Within r2SCAN with semicore states, an In atom (bonded to 5 O at 2.07 to 2.22 Å) in amorphous InGaZnO4 of low density (5.53 g/cm³) (defect-free, quenched sample 3) (remark: such values missed their lab check, which had only other elements; a learned potential made the glass) is found to have a quadrupole coupling C_Q of ¹¹⁵In of -130 MHz.